We ran PBEsol on MnSi2 in I4/mcm and found that its formation energy from the elements is -0.36 eV/atom.